BEEF-vdW (Quantum ESPRESSO) gives the O₂/Co(0001) system at 1/2 ML O precoverage an O₂ dissociation energy barrier ΔE‡ of 0.35 eV and an energy of dissociative adsorption of O₂ of -1.88 eV.

r2SCAN (VASP, relaxed, force limit: 0.015, k points: 4, spin orbit: False) predicts that Sb substituting for Si in atomic plane 4 of the interface between amorphous Ti₀.₅₀(Si,Ge)0.50 and Si₀.₅Ge₀.₅ (site 1, coordinated by 1 Ge and 3 Si, sample 21) has an impurity segregation energy from the bulk of -0.434 eV, an electron Schottky barrier shift Δφ_Bn of -0.704 eV and a V_doped − V_undoped of 9.62 Å^3.

OrbMol (a learned potential, on PBE0 structures) gives H₃Si–Cl bond activation via SiHCl insertion a binding energy E_b of the complex of 26.23 kJ mol⁻¹, an insertion activation energy ΔE‡ of 9.54 kJ mol⁻¹ and an energy change of the reaction of -181.24 kJ mol⁻¹.

r2SCAN (our DFT code, unrelaxed, spin orbit: False) gives sample 17 of the contact of amorphous Ti₀.₅₀(Si,Ge)0.50 on Si₀.₅Ge₀.₅ with Ge replaced by In at plane 2, site 3 (2 Ge and 2 Si neighbours) an impurity segregation energy from the bulk of -0.43 eV and an electron Schottky barrier shift Δφ_Bn of 0.376 eV.

CCSD(T) at the basis limit predicts that the insertion of CFCl into H3Si-SiH3 has an insertion activation energy ΔE‡ of 29.55 kJ mol⁻¹, an energy change of the reaction of -256.92 kJ mol⁻¹ and a singlet–triplet splitting of the attacking species of 154.64 kJ mol⁻¹.

r²SCAN gives As substituting for Si in atomic plane 5 of the interface between amorphous Ti₀.₃₃(Si,Ge)0.67 and Si₀.₅Ge₀.₅ (site 1, coordinated by 1 Ge and 3 Si, sample 4) a V_doped − V_undoped of 2.65 Å^3, a residual energy E_res after removing the dopant of 0.00037 eV and a magnitude of the volume change remaining once the dopant is removed of 0.042 Å^3.

r2SCAN (our DFT code, four layers) predicts that oxygen on Pt(111) has an energy of adsorption of oxygen at 1/4 ML surface coverage of -1.22 eV, an incremental adsorption energy of O from 1/4 to 1/2 ML coverage of -0.682 eV, a differential O adsorption energy from 1/2 to 1 ML of 0.524 eV, a ΔΦ at 1/4 ML of 0.088 eV and a surface-normal vibrational wavenumber of O at 1/4 ML of 471 cm-1.

OrbMol (a learned potential, on PBE0 structures) predicts that H₃Si–Br bond activation via P(OH) insertion has a binding energy E_b of the complex of 11.37 kJ mol⁻¹, an insertion activation energy ΔE‡ of -17.70 kJ mol⁻¹ and an energy change of the reaction of -185.75 kJ mol⁻¹.

r²SCAN predicts that the Co Σ9(221) GB with two C interstitials (sites 1 and 3) has a segregation energy per point defect of -0.534 eV, a grain-boundary energy γ_GB of 0.355 J m-2 and an excess volume per unit grain boundary area of 0.504 Å.

PET-MAD (a learned potential) gives a Σ5(210) grain boundary in Rh with Si in hole 1 a segregation energy per point defect of -1.65 eV, a grain-boundary energy γ_GB of -0.269 J m-2 and an excess volume per unit grain boundary area of 0.899 Å.

HSE06+SOC predicts that sample 2 of the contact of amorphous Ti₀.₃₃(Si,Ge)0.67 on Si₀.₅Ge₀.₅ with Ge replaced by B at plane 4, site 3 (3 Ge and 1 Si neighbours) has an impurity segregation energy from the bulk of -0.042 eV and an electron Schottky barrier shift Δφ_Bn of 0.796 eV.

r²SCAN predicts that the gallium impurity occupying silicon site 1 in plane 3, surrounded by 4 Si, at an amorphous Ti₀.₅₀Si₀.₅₀ contact on silicon (sample 14) (remark: the film changed) has a V_doped − V_undoped of 5.18 Å^3, a residual energy E_res after removing the dopant of -0.086 eV and a magnitude of the volume change remaining once the dopant is removed of 4.4 Å^3.

r²SCAN predicts that a Σ5(210) grain boundary in molybdenum with carbon segregated to interstitial site 3 has a segregation energy per point defect of -2.55 eV and an excess volume per unit grain boundary area of 0.495 Å.

CCSD(T) at the basis limit predicts that H₃Si-OCF₃ fragmentation with release of COF₂ has a barrier height of 1.461 eV and an energy of products relative to reactants of -0.098 eV.

the mean of r2SCAN and BEEF-vdW gives O/Zr(0001) after exposure to 1 L of O₂ at 400 K a ΔE_ads for the last O atoms to adsorb of -6.04 eV and an average adsorption energy E_ads per oxygen adatom of -6.04 eV.

PET-MAD (a learned potential) predicts that O₂ on monolayer rhodium supported on gold (111) at an oxygen coverage of 3/8 monolayer (oxygen placed away from the pair) has an O₂ dissociation energy barrier ΔE‡ of 0.00 eV and an energy of dissociative adsorption of O₂ of -6.42 eV.

r2SCAN (CP2K, on a learned potential's structure) predicts that As migration along the Si⁰–Si²⁺–O path at a rough Si(001)/SiO₂ interface (entry 27, Si–Si bond length 2.45 Å, Si–O–Si bond angle 142°) has a reaction energy of the hop of 0.909 eV and an E_mig of 2.06 eV.

HSE06 predicts that the interfacial O hop in Si(001)/SiO₂ (model B, path Si²⁺-NH-Si⁴⁺, NH on the O site, across 20, θ(Si-O-Si) = 149°, strain ε = +6.0%) has an E_form vs. the atom in crystalline Si of 2.65 eV and an E_mig of 1.41 eV.

r²SCAN gives Sb for Si in plane 3 (site 2, with 4 Si as neighbours) at a contact of amorphous Ti0.62Si0.38 on Si, sample 2 a V_doped − V_undoped of 3.10 Å^3, a residual energy E_res after removing the dopant of 0.00086 eV and a magnitude of the volume change remaining once the dopant is removed of 0.27 Å^3.

HSE06+SOC gives an amorphous Ti₀.₅₀(Si,Ge)0.50 contact on Si₀.₅Ge₀.₅ (sample 9) with Sn in place of the plane-1 Si atom at site 1 (adjacent to 1 Ti, 2 Ge and 2 Si) an impurity segregation energy from the bulk of 0.147 eV and an electron Schottky barrier shift Δφ_Bn of -0.0431 eV.

r2SCAN (VASP, relaxed) predicts that Ga in a film-side void at the interface of amorphous Ti₀.₅₀(Si,Ge)0.50 on Si₀.₅Ge₀.₅ (sample 11, site 3, coordinated by 2 Ge and 2 Si) has an impurity segregation energy from the bulk of -0.0887 eV, an electron Schottky barrier shift Δφ_Bn of -0.0336 eV and a V_doped − V_undoped of 0.0137 Å^3.

PET-MAD (a learned potential) gives oxygen adsorbed on Sc(0001) strained by +1.4% an energy of adsorption of oxygen at 1/4 ML surface coverage of -7.58 eV, an incremental adsorption energy of O from 1/4 to 1/2 ML coverage of -7.22 eV, a differential O adsorption energy from 1/2 to 1 ML of -7.21 eV and a surface-normal vibrational wavenumber of O at 1/4 ML of 392 cm-1.

r2SCAN (our DFT code, on a learned potential's structure, coarse mesh) gives a Σ27(115) CSL boundary in rhodium with an interstitial B atom in void 1 a segregation energy per point defect of -1.19 eV and a grain-boundary energy γ_GB of 0.417 J m-2.

r²SCAN predicts that the tin impurity occupying silicon site 1 in plane 4, surrounded by 4 Si, at an amorphous Mo₀.₃₃Si₀.₆₇ contact on silicon (sample 2) has a V_doped − V_undoped of 9.37 Å^3, a residual energy E_res after removing the dopant of -0.0015 eV and a magnitude of the volume change remaining once the dopant is removed of 1.5 Å^3.